Calculated properties

Free carriers (electrons) in CaAgAsO4 (Cmcm) was studied in r²SCAN+SOC, where its Seebeck coefficient α for a doping density of 1e+18/cm³ at 900 K equals -516 uV/K, its Seebeck coefficient α for a doping density of 1e+19/cm³ at 900 K equals -320 uV/K and its Seebeck coefficient α for a doping density of 1e+20/cm³ at 900 K equals -142 uV/K.
P-type carriers in BaTiV2O8 (C2/m) was studied in r²SCAN+SOC, where its maximum PF/τ at 300 K equals 9.4 ×10¹⁰ W/(m K² s), its maximum PF/τ at 600 K equals 16 ×10¹⁰ W/(m K² s) and its maximum PF/τ at 900 K equals 20 ×10¹⁰ W/(m K² s).
Within r2SCAN, Zr3O3N2 (Cm) (at 600 K) is found to have a frequency below which phonons contribute 50% of κL of 69 cm-1 and a frequency below which phonons contribute 90% of κL of 217 cm-1.
Within HSE06+SOC, free carriers (electrons) in P-phase Cu2MoS4 is found to have a maximum PF/τ at 300 K of 13 ×10¹⁰ W/(m K² s), a maximum PF/τ at 600 K of 30 ×10¹⁰ W/(m K² s) and a maximum PF/τ at 900 K of 41 ×10¹⁰ W/(m K² s).
P-type carriers in LaBiO3 (R-3) was studied in HSE06+SOC, where its Seebeck coefficient α for a doping density of 1e+18/cm³ at 900 K equals 804 uV/K, its Seebeck coefficient α for a doping density of 1e+19/cm³ at 900 K equals 605 uV/K, its Seebeck coefficient α for a doping density of 1e+20/cm³ at 900 K equals 407 uV/K and its Seebeck coefficient α for a doping density of 1e+21/cm³ at 900 K equals 211 uV/K.
ZnInGaTe4 (I-4) was studied in r2SCAN (remark: signs depend on the cell's orientation), where its nonlinear optical coefficient d14 equals 101 pm/V and its nonlinear optical coefficient d31 equals -14.1 pm/V.
Within HSE06+SOC, p-type carriers in CuAlTe2 (Pm) is found to have a Seebeck coefficient α for a doping density of 1e+18/cm³ at 300 K of 386 uV/K, a Seebeck coefficient α for a doping density of 1e+19/cm³ at 300 K of 201 uV/K, a Seebeck coefficient α for a doping density of 1e+20/cm³ at 300 K of 86 uV/K and a Seebeck coefficient α for a doping density of 1e+21/cm³ at 300 K of 42 uV/K.
CaRh2B2 (Fddd) was studied in r2SCAN, where its root-mean-square displacement of boron atoms along a at 298 K equals 0.095 angstrom, its r.m.s. amplitude of vibration of boron parallel to the b axis at 298 K equals 0.078 angstrom and its rms displacement of B along c at 298 K equals 0.081 angstrom.
Within r2SCAN, Hf3Cu4Si2 (P-62m) is found to have a median phonon energy weighted by contribution to the resistivity at 77 K of 14 meV.
Within r2SCAN, Y2MnScS6 (P21/c) (at 300 K) is found to have a 100 × F_cubic/F_harmonic at classical thermal displacements of 18, a four-phonon share of heat-carrying phonon scattering in per cent of 13 and a percentage contribution of tunneling to thermal conductivity of 16.
Within r2SCAN, SbO(AsO4) (P2_12_12_1) is found to have a max. longitudinal piezo coefficient e of 0.06 C/m2, a piezoelectric coefficient d33 maximized over crystal orientation of 0.5 pC/N, a maximum piezoelectric strain constant in shear of 1.8 pC/N, a magnitude of the hydrostatic piezoelectric coefficient dh of 0.0 pC/N, a piezoelectric voltage constant g33 maximized over crystal orientation of 7.4 mV m/N and a maximum thickness-mode electromechanical coupling coefficient k_t² of 0.0 %.
AgVO3 (R-3) (absolute temperature 300 K) was studied in r2SCAN, where its lattice thermal conductivity along the a axis within a single 100 nm grain equals 2.4 W/m-K, its single-grain lattice thermal conductivity κl (b axis, 100 nm grain) equals 2.4 W/m-K and its phonon thermal conductivity in the c direction inside one 100 nm grain equals 1.3 W/m-K.
Within r2SCAN, Mo3Se2S4 (P-6m2) is found to have a no of 3.846 and a refractive index for polarisation parallel to the c-axis of 2.309.
Within r2SCAN, Ca2SnIrO6 (P2_1/c) is found to have a vib. free energy (50 K) of 62 meV per atom, a vib. free energy (100 K) of 61 meV per atom, a vib. free energy (200 K) of 52 meV per atom, a vib. free energy (298 K) of 36 meV per atom, a vib. free energy (600 K) of -52 meV per atom and a vib. free energy (1000 K) of -224 meV per atom.
Within r2SCAN, Mg4CdS5 (I-4m2) is found to have a static dielectric constant of 7.
In(SeO3)Cl (Pbca) (absolute temperature 600 K) was studied in r²SCAN+rVV10, where its 100 × F_cubic/F_harmonic at classical thermal displacements equals 23, its four-phonon share of heat-carrying phonon scattering in per cent equals 21 and its percentage contribution of tunneling to thermal conductivity equals 20.